Calculated properties

| compound | symmetry | system | method | remark | result |
|---|---|---|---|---|---|
| third transition state in the aqueous cleavage of the Si-O bond of SiF3-OSiH3 (a cluster model of SiO2) by water (helped by HF) | - | 3 further explicit waters, etchant at 1 mol/L, associative path; at this point: 2 H transfers | B3LYP-D4/C-PCM | - | Si-O bond distance (bond to the leaving group) 1.816 Å; magnitude of the imaginary vibrational frequency 388 cm⁻¹ |
| polar orthorhombic (Pca21) Hf$_{0.5}$Zr$_{0.5}$O$_2$ with Sc on 6.25% of the cation sites and compensating vacancies on 1.56% of the O sites | - | (001) film at -3% biaxial strain, one quasi-random Hf15Zr15Sc2O63 cell, uniform polarization reversal with the polar and spacer layers swapping roles | r2SCAN+rVV10 | - | cell volume per cation at the saddle point 32.11 Å^3; theoretical electronic band gap (at the transition state) 4.23 eV |
| wurtzite AlN | P63mc | B on Al's site next to interstitial H, charge -1, Cs symmetry, local vibrational mode: the 4th highest of 5, in a phonon gap | r2SCAN | its lab check passed, but had no case like this | change in harmonic wavenumber when the defect's boron-11 atom is replaced by boron-10 6.3 cm⁻¹; harmonic ¹⁴N → ¹⁵N isotope shift for an N atom 1.64 Å from the defect B atom -2.2 cm⁻¹ |
| SiClCH₃* → CH₃* + SiCl* on Si-terminated tetragonal WSi₂(112) | - | - | r2SCAN+rVV10//rev-vdW-DF2 | the same calculation in rev-vdW-DF2 missed its lab check; the surface itself rearranges; a much lower path may exist | activation barrier relative to the adsorbed reactant 1.26 eV |
| Ti5Si3 | P63/mcm | jump of one host Ti atom into a neighboring Ti vacancy, 3.22 Å jump with fractional vector -0.25, 0.25, 0, from the 6g Ti site to an equivalent one | r2SCAN + a wind-force scattering model | this method missed its lab check; may be far off, as the crystal has few carriers; rough, as the atom's moment jumps along the path; not relaxed in its magnetic state; its sign is often wrong in transition metals | K (= Z*$_w$·ρ, j ∥ jump direction, negative along the electron flow) 628 μΩ·cm |
| CH$_2$CHCHCH$_2$/Ru(10-11) | - | - | detailed balance with unit sticking on RPBE//rev-vdW-DF2 | the same calculation in rev-vdW-DF2 missed its lab check on binding energies | log10 of the rate constant for desorption in s⁻¹ at 200 °C 4.4; log10 of the rate constant for desorption in s⁻¹ at 300 °C 6.8; log10 of the rate constant for desorption in s⁻¹ at 400 °C 8.5 |
| α-quartz SiO2 | P3221 | C on Si's site next to C on Si's site, charge +1, C1 symmetry, local vibrational mode: the 3rd highest of 5 | r2SCAN | - | E$_{kin}$(atom)/E$_{kin}$(mode) for the defect C farther from its nearest O 0.66; fractional contribution to the kinetic energy of the mode from one oxygen atom located 1.28 Å from the defect carbon 0.13; fractional contribution to the kinetic energy of the mode from one oxygen atom located 1.29 Å from the defect carbon 0.12; fractional contribution to the kinetic energy of the mode from one oxygen atom located 1.27 Å from the defect carbon 0.05; displacement angle θ from the c axis (defect C with the longer nearest-O distance) 64 ° |
| short-circuited Cr/BaTiO$_3$/Cr heterostructure (tetragonal P4mm film, all layers (001)-oriented) | - | 17 cation planes thick, ending in TiO2, bcc Cr strained to fit the film, abrupt single-domain model | r2SCAN+rVV10 | not checked against measurements | minimum principal strain of the electrode matched to the film (tensile positive) -0.6 %; higher principal misfit strain in the electrode fitted to the film (+ tensile, − compressive) -0.6 % |
| the reaction HCN* → CN* + H* on Sc/Si-terminated ScSi(010) (axes c < a < b) | - | - | harmonic transition-state theory on optB88-vdW//rev-vdW-DF2 | the same calculation in rev-vdW-DF2 missed its lab check on barriers; the program warned about an electronic state | log10 of the forward rate constant in s⁻¹ at 200 °C 8.2; log10 of the forward rate constant in s⁻¹ at 300 °C 9.1; log10 of the forward rate constant in s⁻¹ at 400 °C 9.8; log10 of the site-normalized backward rate constant in s⁻¹ at unit coverages, 300 °C 2.1; log10 of the reactive sticking coefficient at 300 °C 0.0 |
| SiF$_4$* → SiF$_3$* + F* step on ruthenium/silicon-terminated CsCl-type RuSi(110) | - | - | optB88-vdW//rev-vdW-DF2 | not checked against measurements | reaction energy relative to isolated adsorbed species, without coadsorbate interactions -0.38 eV |
| V_O in a TiN(001)/a-ZrO$_2$/TiN(001) stack | - | 2.3 Å from the electrode's outer plane at interface 2, at a site bonded to 1 Ti + 3 Zr, 8.6×10¹³ per cm² | LAK | one site in one model; the defect moves or rebonds away from this site | defect-to-electrode electron transfer (Bader charge analysis) 1.64 |
| Mo-doped Cu Σ5 (210)[001] symmetric tilt grain boundary (fcc) | - | most stable site, one solute atom per 0.86 nm² | r2SCAN | - | smallest Mo-Cu spacing around the Mo solute 2.63 Å; Q$_{Bader}$(Mo solute) 0.62 e; Hirshfeld spin moment of the Mo solute 1.40 Bohr magnetons; Voronoi atomic volume of segregated Mo 14.0 Å^3 |